Simulation summary

r2SCAN predicts that Au in dilute solid solution in tau-boride Al₂B₆Co₂₁ has a solution energy of Au of 0.89 eV, an enthalpy of solution of Au at saturation of 0.89 eV and a change in crystal volume on incorporating a single gold impurity of 6.3 Å³.